Calculated properties

monoclinic Gd2O3 (C2/m) by r²SCAN → Gd phonon band center 139 cm-1, O phonon band center 377 cm-1
ilmenite-type MgGeO3 (R-3), electrons by r2SCAN+SOC → S (300 K, doping 1e+18 cm⁻³) -362 uV/K, S (300 K, doping 1e+19 cm⁻³) -176 uV/K, S (300 K, doping 1e+20 cm⁻³) -51 uV/K